Simulation summary

## TaSnPt2Se8 (space group P2/m, no. 10)
rev-vdW-DF2 results
calculated bandgap energy: 0.0 eV

## Sc2InAlN4 (space group P2/m, no. 10), +2.25% uniaxial strain along [001], other dimensions held
DFT (PBE) results
remark: doubtful
harmonic mean of the directional hole effective masses: 0.812 m_e

## Fe3Co4PtPd4 (space group Pmm2), -2.25% biaxial strain in the (010) plane, other dimensions held
vdW-DF2 results
magnetic moment per atom: 1.4 μ_B/atom

## Y5AlP6 (space group P-6m2, no. 187)
PET-MAD-S 1.6+D3(BJ) (machine-learned potential) results
c44: 24.93 GPa
ν (Hill average): 0.388